Formula  Space group  Case  Functional  Remark  Result
Al2Fe5  R-3m, No. 166  (0001) surface plane, 11.6 Å film  PBEsol+DMFT  -  maximum long-time d-shell magnetic moment in the paramagnetic phase 2.388 μB; maximum equal-time d-shell moment 2.614 μB
MoV9W  Cm, No. 8  -  DFT (PBEsol)  -  calculated band gap 0.00 eV
Cd2MgO3  Cc, No. 9  (010) surface plane, 15.6 Å film  HSE06 hybrid DFT  -  electron affinity 4.18 eV
Ca2GaP3Pt7  I-4m2, No. 119  Ga(Pt)^{0} center (site 1 of 4), 26-atom cell  r2SCAN+D3(BJ)-ATM  -  electronic DOS in a window of about ±0.4 eV centered on the Fermi energy 0.341 states/eV per atom
AlCoCuTa  P4mm, No. 99  -  DFT (PBEsol)  -  elastic Debye temperature θD 405.6 K
Pd2PtSe3Te3  P3m1, No. 156  -  PET-OMat-S (machine-learned potential)  -  C44 20.50 GPa; ν_VRH 0.297; polycrystalline longitudinal elastic wave velocity vl 3.267 km s⁻¹; transverse elastic wave velocity in the polycrystal 1.755 km s⁻¹; elastic Debye temperature θD 205.1 K
ordered WS1.5Te0.5  Cm, No. 8  2D sheet, 2 layers  HSE06+D3(BJ)  doubtful  electron affinity 5.16 eV
K2PbSSe  P21/m  (010) surface, 6.5 Å film  HSE06 hybrid DFT  -  E_surf 0.21 J/m²
CoCuSn6  R-3, No. 148  -  DFT (PBEsol)  -  average volume per atom 22.6 Å^3/atom
Ba2Co2LaO8Ta  P4/mmm, No. 123  V(Ba)^{0} center, 28-atom cell  r2SCAN+rVV10  -  electronic DOS in a window of about ±0.4 eV centered on the Fermi energy 0.264 states/eV per atom; spin polarisation near the Fermi level -61.81 %; total spin magnetic moment of the cell 12.24 μB; largest local spin magnetic moment μ_spin 2.667 μB
Al4As4CdSe  R3m, No. 160  (11-20) surface plane, 8.1 Å film  DFT (PBEsol)  -  electron affinity 4.18 eV
AsS4Ti  P2/m, No. 10  -  rev-vdW-DF2  -  electronic DOS in a window of about ±0.2 eV centered on the Fermi energy 0.481 states/eV per atom